First-principles data

| compound | space group | system | functional | remark | result |
|---|---|---|---|---|---|
| Li2TaSbO6 | R3 | - | RPBE | doubtful | hole mass (harmonic mean over directions) 2.333 m_e |
| ScB4N5 | R3m, rhombohedral | - | WC | - | hole mass (harmonic mean over directions) 0.757 m_e |
| HfMoO5 | Pm, monoclinic | -1.5% (001) biaxial strain | PW91 | - | hole mass (harmonic mean over directions) 1.893 m_e |
| CsInSe3 | P2_1/c, monoclinic | - | PBE | - | hole mass (harmonic mean over directions) 1.263 m_e |
| CuPt-ordered InAlP2 | R3m | - | revPBE | - | hole mass (harmonic mean over directions) 0.271 m_e |
| BaSrHf2O6 | R3m, rhombohedral | - | PBE | doubtful | hole mass (harmonic mean over directions) 1.261 m_e |
| CdIn2Se4 | P-42m, tetragonal | -0.5% (001) biaxial strain | r2SCAN | - | hole mass (harmonic mean over directions) 0.716 m_e; energy relative to the unstrained cell 0.290 meV/atom; mean in-plane stress, positive in tension -0.271 GPa |
| ordered In0.25Ga0.75P | R3m, rhombohedral | -1.5% (0001) biaxial strain | MS2 | - | hole mass (harmonic mean over directions) 0.296 m_e |
| ordered Ge0.25Si0.75O2 | Pmmm, orthorhombic | +1.6% (001) biaxial strain | GLLB-SC | - | hole mass (harmonic mean over directions) 1.572 m_e |
| Cd5HgS3Se3 | Cm | +3% biaxial strain in the (001) plane, other dimensions held | PBE | - | hole mass (harmonic mean over directions) 0.131 m_e; energy relative to the unstrained cell 15.72 meV/atom; mean in-plane stress, positive in tension 2.750 GPa |
| LiNbO2 | P63/mmc | at 3 GPa | LDA | - | hole mass (harmonic mean over directions) 0.596 m_e |
| ZrPbS4 | P3m1, trigonal | - | LDA | doubtful: the gap is so narrow that the bands may be inverted | hole mass (harmonic mean over directions) 0.783 m_e |